Formula  Space group  Case  Method  Remark  Result
Cd0.75Zn0.25Se  P63mc  random alloy  r²SCAN+rVV10  -  mixing energy 8.2 meV/atom; interaction parameter 0.087 eV per shared site; density 5.57 g/cm³; volume above Vegard's law -0.2 %
Co₂₁Ga₀.₅Ti₁.₅B₆  #225  random substitutional alloy  r2SCAN meta-GGA  -  mixing energy -0.4 meV/atom; interaction parameter -0.033 eV per shared site; net spin moment 0.90 μB/atom; density 8.29 g/cm³; volume above Vegard's law 0.0 %
Co0.5Rh0.5Al  Pm-3m  random alloy  r2SCAN meta-GGA  -  mixing energy 19.8 meV/atom; interaction parameter 0.159 eV per shared site; density 7.22 g/cm³; volume above Vegard's law 1.2 %
Ir₀.₇₅Pt₀.₂₅Ge  #62  random substitutional alloy  r2SCAN meta-GGA  -  mixing energy -33.2 meV/atom; interaction parameter -0.354 eV per shared site; density 13.98 g/cm³; volume above Vegard's law -0.4 %
Ir₀.₂₅₄Rh₀.₇₄₆  #225  random substitutional alloy  r2SCAN meta-GGA  -  mixing energy -17.2 meV/atom; interaction parameter -0.091 eV per shared site; density 15.07 g/cm³; volume above Vegard's law 0.0 %
Zr2Si0.5Ni0.5  I4/mcm  random alloy  r2SCAN meta-GGA  -  mixing energy 44.6 meV/atom; interaction parameter 0.535 eV per shared site; net spin moment 0.00 μB/atom; density 6.60 g/cm³; volume above Vegard's law 0.5 %
ZnSn₀.₇₅Ge₀.₂₅As₂  #122  random substitutional alloy  r²SCAN+rVV10  -  mixing energy 5.1 meV/atom; interaction parameter 0.109 eV per shared site; density 5.51 g/cm³; volume above Vegard's law 0.1 %
In₀.₃₇₅Ga₀.₆₂₅Se  #160  random substitutional alloy  r²SCAN+rVV10  -  mixing energy 12.6 meV/atom; interaction parameter 0.107 eV per shared site; density 5.22 g/cm³; volume above Vegard's law 0.2 %
Mo₀.₇₅Rh₀.₂₅O₂  #136  random substitutional alloy  r²SCAN+U  -  mixing energy -17.6 meV/atom; interaction parameter -0.282 eV per shared site; net spin moment 0.42 μB/atom; density 6.40 g/cm³; volume above Vegard's law -0.4 %
Bi₀.₂₅Sb₀.₇₅O₂  #15  random substitutional alloy  r2SCAN meta-GGA  -  mixing energy 1.7 meV/atom; interaction parameter 0.027 eV per shared site; density 7.33 g/cm³; volume above Vegard's law 0.3 %
La₀.₅Sc₀.₅VO₄  #141  random substitutional alloy  r2SCAN meta-GGA  -  mixing energy 38.2 meV/atom; interaction parameter 0.918 eV per shared site; density 4.25 g/cm³; volume above Vegard's law 0.7 %
Co₂MnGe₀.₅Ga₀.₅  #225  random substitutional alloy  r2SCAN meta-GGA  -  mixing energy -7.9 meV/atom; interaction parameter -0.126 eV per shared site; net spin moment 1.16 μB/atom; density 8.85 g/cm³; volume above Vegard's law -0.1 %
Ti₀.₇₅Mn₀.₂₅B₂  #191  random substitutional alloy  r2SCAN meta-GGA  -  mixing energy 41.4 meV/atom; interaction parameter 0.662 eV per shared site; density 4.68 g/cm³; volume above Vegard's law 0.9 %
CuAl₀.₂₃₃Sc₀.₇₆₇O₂  #166  random substitutional alloy  r2SCAN meta-GGA  -  mixing energy 28.4 meV/atom; interaction parameter 0.635 eV per shared site; density 4.70 g/cm³; volume above Vegard's law 0.1 %
Mn₁.₂₅V₃.₇₅SiB₂  #140  random substitutional alloy  r2SCAN meta-GGA  -  mixing energy 14.1 meV/atom; interaction parameter 0.120 eV per shared site; net spin moment 0.23 μB/atom; density 5.94 g/cm³; volume above Vegard's law -0.1 %
Mo0.5Mn0.5B  Cmcm  random alloy  r2SCAN meta-GGA  -  mixing energy 35.6 meV/atom; interaction parameter 0.284 eV per shared site; net spin moment 0.67 μB/atom; density 7.46 g/cm³; volume above Vegard's law 3.4 %
La₀.₇₅Lu₁.₂₅O₃  #206  random substitutional alloy  r2SCAN meta-GGA  -  mixing energy 42.3 meV/atom; interaction parameter 0.451 eV per shared site; density 7.97 g/cm³; volume above Vegard's law -0.3 %
Mo₀.₈₅Ru₀.₁₅S₂  #160  random substitutional alloy  r²SCAN+rVV10  -  mixing energy 17.0 meV/atom; interaction parameter 0.400 eV per shared site; density 4.94 g/cm³; volume above Vegard's law 0.4 %
LaV₀.₆₂₅Sc₀.₃₇₅O₃  #14  random substitutional alloy  r²SCAN+U  -  mixing energy 6.7 meV/atom; interaction parameter 0.143 eV per shared site; density 6.21 g/cm³; volume above Vegard's law 0.2 %
Be0.967Ag0.033Se  F-43m  random alloy  r2SCAN meta-GGA  Its Ag was calculated without spin, though such an ion may have a moment. In our three tests the state with spin was the lower, so these values may be a wrong state's  mixing energy 17.4 meV/atom; interaction parameter 1.080 eV per shared site; density 4.34 g/cm³; volume above Vegard's law 0.0 %
Ba₀.₃₇₅Sr₀.₆₂₅Cu₂O₂  #141  random substitutional alloy  r2SCAN meta-GGA  -  mixing energy 2.2 meV/atom; interaction parameter 0.048 eV per shared site; density 5.77 g/cm³; volume above Vegard's law 0.0 %
Al₀.₆₃₃Mn₀.₃₆₇Sb  #216  random substitutional alloy  r²SCAN+rVV10  -  mixing energy 27.4 meV/atom; interaction parameter 0.236 eV per shared site; net spin moment 0.73 μB/atom; density 4.51 g/cm³; volume above Vegard's law 0.1 %
CdSn₀.₃₆₇Si₀.₆₃₃P₂  #122  random substitutional alloy  r²SCAN+rVV10  -  mixing energy 11.5 meV/atom; interaction parameter 0.198 eV per shared site; density 4.35 g/cm³; volume above Vegard's law -0.1 %
Pb₀.₃₇₈Mg₀.₆₂₂Se  #225  random substitutional alloy  r²SCAN+rVV10  -  mixing energy 64.2 meV/atom; interaction parameter 0.546 eV per shared site; density 6.02 g/cm³; volume above Vegard's law 1.9 %
AgGaTe₀.₅S₁.₅  #122  random substitutional alloy  r²SCAN+rVV10  -  mixing energy 28.7 meV/atom; interaction parameter 0.306 eV per shared site; density 5.19 g/cm³; volume above Vegard's law -0.4 %
Ni₁.₅Mg₀.₅GeO₄  #227  random substitutional alloy  r²SCAN+U  -  mixing energy -4.9 meV/atom; interaction parameter -0.092 eV per shared site; net spin moment 0.00 μB/atom; density 5.62 g/cm³; volume above Vegard's law -0.1 %
Pb₀.₇₅₆Ge₀.₂₄₄Se  #225  random substitutional alloy  r²SCAN+rVV10  The cell didn't keep the structure that is given, since the atoms of one kind of site moved 0.10 Å together, so its values are those of a distorted form  mixing energy 17.1 meV/atom; interaction parameter 0.186 eV per shared site; density 7.55 g/cm³; volume above Vegard's law 2.9 %
Pd₀.₂₅Pt₀.₇₅Si  #62  random substitutional alloy  r2SCAN meta-GGA  -  mixing energy -6.3 meV/atom; interaction parameter -0.067 eV per shared site; density 11.13 g/cm³; volume above Vegard's law 0.0 %
Ni₀.₈₇₅Mg₀.₁₂₅WO₄  #13  random substitutional alloy  r²SCAN+U  -  mixing energy 0.2 meV/atom; interaction parameter 0.014 eV per shared site; net spin moment 0.00 μB/atom; density 7.79 g/cm³; volume above Vegard's law -0.1 %
Ni₀.₀₈₃Cu₀.₉₁₇Nb₂O₆  #60  random substitutional alloy  r²SCAN+U  -  mixing energy -2.3 meV/atom; interaction parameter -0.265 eV per shared site; net spin moment 0.12 μB/atom; density 5.59 g/cm³; volume above Vegard's law 0.6 %
Ni₃Ge₀.₇₅Fe₀.₂₅  #221  random substitutional alloy  r2SCAN meta-GGA  -  mixing energy 17.4 meV/atom; interaction parameter 0.371 eV per shared site; net spin moment 0.42 μB/atom; density 9.23 g/cm³; volume above Vegard's law 0.2 %
Gd₀.₅Bi₁.₅Sn₂O₇  #227  random substitutional alloy  r2SCAN meta-GGA  The cell didn't keep the structure that is given, since the atoms of one kind of site moved 0.29 Å together, so its values are those of a distorted form  mixing energy -12.4 meV/atom; interaction parameter -0.364 eV per shared site; net spin moment 0.00 μB/atom; density 8.16 g/cm³; volume above Vegard's law 1.7 %